monolayer of MoS2, then modified (S replaced by F: 1.4 per nm²), recoil ejection of MoF from the surface, kick along the outward normal to the group MoF as a whole with ligands that it shared with its neighbours, which has 5 Mo-S and 2 F-Mo bonds to the surface and whose Mo lies 1.58 Å below the highest atom, 1.40 nm² cell at 0 K, one trajectory after a recoil of 15.72 eV by r²SCAN molecular dynamics → F<sub>restoring</sub> on MoF at t = 10.24 fs 10.68 eV/Å, F<sub>restoring</sub> on MoF at t = 22.61 fs 7.63 eV/Å, F<sub>restoring</sub> on MoF at t = 40.31 fs 0.92 eV/Å, F<sub>restoring</sub> on MoF at t = 54.83 fs 0.32 eV/Å, F<sub>restoring</sub> on MoF at t = 73.6 fs 1.09 eV/Å, F<sub>restoring</sub> on MoF at t = 91.1 fs 1.42 eV/Å